DFT results

Crystal, Symmetry, System, Theory, Directionally averaged hole effective mass (harmonic mean) [mₑ]
GaPO4, C2221, -0.8% uniaxial strain along [010], DFT (LDA), 3.468